Calculated properties

DFT (PBEsol) predicts that antipolar orthorhombic (Pbca) Hf0.5Zr0.5O2 with Fe on 18.8% of the cation sites and compensating vacancies on 4.69% of the O sites (stress-free, one quasi-random Hf13Zr13Fe6O61 cell) (remark: not checked against measurements) has a computed band gap Eg (counting any defect levels) of 0.41 eV.
hybrid DFT (HSE06) gives HfO2, tetragonal, S.G. P42/nmc, cation sites 3.12% Sc and 3.12% Nb (stress-free, one quasi-random Hf30ScNbO64 cell) (remark: not checked against measurements; the tetragonal cell is distorted, and is tetragonal only on average) a computed band gap Eg (counting any defect levels) of 4.90 eV.
DFT (r2SCAN) gives polar orthorhombic (Pca21) HfO2 with Ba on 3.12% of the cation sites and compensating vacancies on 1.56% of the O sites (clamped to the polar phase's (001) plane at +1% biaxial strain, in its own lowest orientation, one quasi-random Hf31BaO63 cell) (remark: not checked against measurements) a computed band gap Eg (counting any defect levels) of 4.52 eV.
HSE06 on r²SCAN+rVV10 geometries gives polar orthorhombic HfO2 containing Ce on 12.5% of the cation sites in a planar arrangement, adjacent cation planes normal to the a axis being filled in turn (stress-free, Hf28Ce4O64 cell) (remark: not checked against measurements) a computed band gap Eg (counting any defect levels) of 3.87 eV.
HSE06 on r²SCAN+rVV10 geometries gives polar orthorhombic (Pca21) Hf0.5Zr0.5O2 with Zn on 3.12% of the cation sites and compensating vacancies on 1.56% of the O sites ((111) film at -2% biaxial strain, one quasi-random Zr16Hf15ZnO63 cell) (remark: not checked against measurements) a computed band gap Eg (counting any defect levels) of 5.17 eV.
HSE06 on r²SCAN+rVV10 geometries predicts that wurtzite-structure AlN with 12.5% cation-site occupancy by zirconium and 4.17% charge-compensating metal-site vacancies (stress-free, one quasi-random Al40Zr6N48 cell, uniform polarization reversal through the layered hexagonal structure) has a computed band gap Eg (at the transition state) of 3.37 eV.
HSE06 on r²SCAN+rVV10 geometries predicts that polar orthorhombic (Pca21) HfO2 with Gd on 6.25% of the cation sites, Sc on 6.25% of the cation sites and compensating vacancies on 3.12% of the O sites (stress-free, one quasi-random Hf28Gd2Sc2O62 cell, uniform polarization reversal with the polar and spacer layers swapping roles) (remark: 4f levels left out) has a computed band gap Eg (at the transition state) of 5.71 eV.
HSE06 on r²SCAN+rVV10 geometries gives tetragonal (P42/nmc) ZrO2 doped with 12.5 at.% Sn (cation basis) (stress-free, one quasi-random Zr28Sn4O64 cell) (remark: not checked against measurements) a computed band gap Eg (counting any defect levels) of 5.49 eV.
HSE06 on r²SCAN+rVV10 geometries predicts that wurtzite-type AlN with indium substituted on 50% of the cation sites (stress-free, one quasi-random Al24In24N48 cell) (remark: this method missed its lab check) has a computed band gap Eg (counting any defect levels) of 2.46 eV.
HSE06 on r²SCAN+rVV10 geometries gives Mg/Hf co-substituted wurtzite GaN with cation-site fractions of 12.5% Mg and 12.5% Hf (stress-free, one quasi-random Ga36Mg6Hf6N48 cell) (remark: this method missed its lab check) a computed band gap Eg (counting any defect levels) of 2.86 eV.
HSE06 on r²SCAN+rVV10 geometries gives polar orthorhombic (Pca21) HfO2 with Al on 12.5% of the cation sites, Ge on 6.25% of the cation sites and compensating vacancies on 3.12% of the O sites (stress-free, one quasi-random Hf26Al4Ge2O62 cell, uniform polarization reversal through the tetragonal structure) (remark: the polar phase is strongly distorted; the tetragonal structure is distorted) a computed band gap Eg (at the transition state) of 5.16 eV.
hybrid DFT (HSE06) predicts that wurtzite-structure ZnO with 12.5% cation-site occupancy by aluminum and 6.25% charge-compensating metal-site vacancies (stress-free, one quasi-random Zn39Al6O48 cell) (remark: this method missed its lab check) has a computed band gap Eg (counting any defect levels) of 2.55 eV.